When BiInTe [Pnma] is calculated with r2SCAN+rVV10, the total magnetic moment per atom is 0.00 μ_B/atom.

We ran HSE06+D3 on tetragonal SrB2Se4 [I422] and found that its total magnetic moment per atom is 0.00 μ_B/atom.

When orthorhombic LiMn2N3 [Cmc2_1] is calculated with r2SCAN meta-GGA, the total magnetic moment per atom is 0.00 μ_B/atom.

When CaNi2SiAs [I4mm] is calculated with r2SCAN meta-GGA, the total magnetic moment per atom is 0.00 μ_B/atom.

When orthorhombic Ti3InO [Cmcm] is calculated with r2SCAN meta-GGA, the total magnetic moment per atom is 0.00 μ_B/atom.

When cubic TaRe [Pm-3m] is calculated with r2SCAN meta-GGA, the total magnetic moment per atom is 0.00 μ_B/atom.

We ran HSE06 hybrid DFT on hexagonal FeInO3 and found that its total magnetic moment per atom is 0.00 μ_B/atom.

We ran r2SCAN+rVV10 on rhombohedral Fe3Se8 [R-3] and found that its total magnetic moment per atom is 0.00 μ_B/atom.

We ran r2SCAN+rVV10 on L21 ScCu2In and found that its total magnetic moment per atom is 0.00 μ_B/atom.

We ran r2SCAN meta-GGA on monoclinic ScHf5N5 [C2/m] and found that its total magnetic moment per atom is 0.00 μ_B/atom.

When orthorhombic Nb3GaSi [Cmmm] is calculated with r2SCAN meta-GGA, the total magnetic moment per atom is 0.00 μ_B/atom.

When orthorhombic ZrMnSi2 [Immm] is calculated with r2SCAN meta-GGA, the total magnetic moment per atom is 0.00 μ_B/atom.

When Cr2SiO4 [Fddd] is calculated with r2SCANh, the total magnetic moment per atom is 0.00 μ_B/atom.

When tetragonal Nb4CoSi [P4/mcc] is calculated with r2SCAN meta-GGA, the total magnetic moment per atom is 0.00 μ_B/atom.

We ran r2SCAN+rVV10 on orthorhombic SeOF2 [Pca2_1] and found that its total magnetic moment per atom is 0.00 μ_B/atom.

When orthorhombic Y2MnS4 [Cmc2_1] is calculated with r2SCAN meta-GGA, the total magnetic moment per atom is 0.00 μ_B/atom.